zirconium silicate (I4_1/amd), palladium in an interstitial position (Pd_i) | r2SCAN meta-GGA (remark: this charge state isn't settled) | Bader charge of the Pd atom (defect charge +2): 0.81 e